Hf2Ta3Sb4 in Cm
functional: LDA
remark: doubtful: it includes the strain energy of another functional's geometry
energy relative to the composition-weighted average of Hf5Sb4 and Ta5Sb4 in their I4/m forms: 36.37 meV/atom

Ti5Cu3 in Im-3m
functional: r²SCAN
Voigt–Reuss–Hill shear modulus: 19.69 GPa
VRH-averaged elastic modulus E: 56.28 GPa
elastic stiffness coefficient c11: 148.4 GPa
elastic stiffness coefficient c12: 124.1 GPa
elastic stiffness coefficient c44: 27.25 GPa
Poisson's ratio νH in the Hill approximation: 0.429

MgNbCo2 in Fm-3m
functional: PBEsol+DMFT
calculated Eg: 0.00 eV

Hg3STe2 in Imm2, (010) surface, 20.1 Å film
functional: HSE06
calculated Eg: 0.51 eV

Ru4RhPt3 in P4mm, (110) surface plane, 7.6 Å thick film
functional: HSE06
DOS within ~0.2 eV of EF: 0.900 states/eV per atom

Mg2Cd4SSe5 in P1
functional: r²SCAN
bulk modulus: 53 GPa

Ir3Cu in C2/m, neutral C interstitial, 36 atoms per supercell
functional: HSE06
DOS within ~0.4 eV of EF: 0.525 states/eV per atom

MoRh2Co in Pmm2
functional: PBEsol
volume per atom: 13.0 Å³ per atom

ZnPVO5 in C2/c, neutral vacant P site, 32 atoms per supercell
functional: PBEsol+DMFT
maximum long-time d-shell magnetic moment in the paramagnetic phase: 1.024 μB
instantaneous d-shell moment (maximum over sites): 1.604 μB

VPt4Pd2 in C2/m
functional: PBEsol
DOS within ~0.4 eV of EF: 1.010 states/eV per atom

Hf3TaNb3C7 in Cm, neutral vacant Hf site (site 3 of 3), 42-atom cell, μi = μi(pure element)
functional: rVV10
remark: doubtful: it includes the strain energy of another functional's geometry
formation energy: 5.86 eV

Ti2In5 in P4/mbm, Ag-for-In substitution (site 1 of 2), 1-in-20 replacement
functional: HSE06
substitutional energy: 0.63 eV

HfTe5 in Cm, nanosheet, 1 ML
functional: r²SCAN+rVV10
remark: doubtful: it includes the strain energy of another functional's geometry
formation energy from the elements: -0.38 eV per atom

Fe2Co3 in P-6m2
functional: PBEsol+SOC
remark: doubtful
DOS within ~0.4 eV of EF: 1.261 states/eV per atom
max. atomic spin moment ms: 1.572 μB
largest absolute orbital contribution to an atom's magnetic moment: 0.069 μB

Ca3Zn4 in Immm, (010) surface plane, 6.6 Å thick film
functional: HSE06
calculated Eg: 0.00 eV

Ti4CrCN4 in C2/m
functional: PBEsol+DMFT
remark: not the ground state
maximum long-time d-shell magnetic moment in the paramagnetic phase: 2.222 μB
instantaneous d-shell moment (maximum over sites): 2.631 μB

Ta4GaC3 in P6_3/mmc
functional: HSE06
formation energy from the elements: -0.73 eV per atom

Fe4RhPd4 in I4/mmm, (110) surface plane, 11.2 Å thick film
functional: HSE06
net magnetization: 1.78 μ_B/atom

Ca3Cu7ZnAg in R-3m
functional: r²SCAN
density: 6.152 g/cc
⟨dNN⟩: 2.664 Å
lattice constant a: 5.212 Å
cell length c: 50.82 Å
Ag–neighbour distance averaged over the 12 closest atoms: 2.845 Å

La2Pd4Ga3Al in C222, Ni-for-Pd substitution (site 1 of 3), 1-in-12 replacement
functional: PBEsol
DOS within ~0.4 eV of EF: 0.668 states/eV per atom

MgZn2Se3 in I-4m2, (100) surface plane, 10.1 Å thick film
functional: vdW-DF3-opt1
calculated Eg: 1.86 eV

B20 MnSi in P2_13, (001) surface plane, 8.9 Å thick film
functional: PBEsol
DOS within ~0.2 eV of EF: 0.570 states/eV per atom
near-EF spin polarization: -38.84 %
max. atomic spin moment ms: 2.708 μB

Ca3Ru4Ge4 in I-43m, Zn-for-Ge substitution, 1-in-12 replacement
functional: HSE06
substitutional energy: 1.79 eV

CaPt2GeSi in P4/nmm, (100) surface, 12.7 Å film
functional: r²SCAN+SOC
specific surface energy: 0.91 J/m2